First-principles data

CaO2 [Pna21], (100) surface, 14.0 Å film
functional: PBEsol+D3(BJ)
remark: doubtful: it includes the strain energy of another functional's geometry
surface formation energy: 1.6 J m⁻²

V7Sn [I4/mmm], (100) surface, 10.6 Å film
functional: MACE-MPA-0 (machine-learned potential)
surface formation energy: 2.1 J m⁻²

scandium digermanide (ScGe2) [Cmcm], (001) slab, t_film = 3.8 Å
functional: GGA-PBEsol
surface formation energy: 1.1 J m⁻²

magnesium orthosilicate (Mg2SiO4) [Fddd], (010) slab, t_film = 11.6 Å
functional: LDA
remark: doubtful: it includes the strain energy of another functional's geometry
surface formation energy: 1.0 J m⁻²

CoRuMgSi (110) [F-43m], t_film = 10.3 Å
functional: BEEF-vdW
remark: doubtful: it includes the strain energy of another functional's geometry
surface formation energy: 1.7 J m⁻²

Cu8CaAs4 (101) [I4/m], t_film = 7.1 Å
functional: r²SCAN
surface formation energy: 0.8 J m⁻²

calcium nitride (Ca3N2) [R-3c], (10-10) slab, t_film = 7.1 Å
functional: SCAN
remark: doubtful: it includes the strain energy of another functional's geometry
surface formation energy: 1.0 J m⁻²

GdNiAl [P-62m], (10-10) surface, 17.7 Å film
functional: r²SCAN
surface formation energy: 1.5 J m⁻²